First-principles data

| crystal | case | method | remark | result |
|---|---|---|---|---|
| Al_4 cluster on the hydroxylated ($\bar{1}$11) surface of monoclinic HfO$_{2}$ with 2.3 nm⁻² terminal OH and 2.3 nm⁻² bridging OH | most favorable stacked or standing-up configuration | r2SCAN+rVV10 | - | smallest Al-Al separation within the cluster 2.42 Å; min. distance to a surface oxygen atom 1.82 Å; net Bader charge of the cluster 1.68 e; total Hirshfeld spin moment of the cluster 0.0 Bohr magnetons; cluster/support interaction energy with the isolated cluster kept at its adsorbed geometry (positive for attraction) 4.99 eV |
| Al_3/SiO$_{2}$(101) (α-cristobalite, 2.4 OSiMe3 nm⁻², 2.4 OH nm⁻²) | lowest in energy among the flat-lying isomers | r2SCAN+rVV10 | the flat form isn't level | smallest Al-Al separation within the cluster 2.49 Å; min. distance to a surface hydrogen atom 3.11 Å; net Bader charge of the cluster 0.08 e; total Hirshfeld spin moment of the cluster 0.9 Bohr magnetons; cluster/support interaction energy with the isolated cluster kept at its adsorbed geometry (positive for attraction) 0.30 eV |
| Al4 cluster adsorbed on clean RuO$_{2}$(110) | most favorable stacked or standing-up configuration | DFT (PBEsol) | the slab's magnetism may be an artefact | smallest Al-Al separation within the cluster 2.50 Å; min. distance to a surface oxygen atom 1.75 Å; total Hirshfeld spin moment of the cluster 0.0 Bohr magnetons; cluster/support interaction energy with the isolated cluster kept at its adsorbed geometry (positive for attraction) 12.04 eV |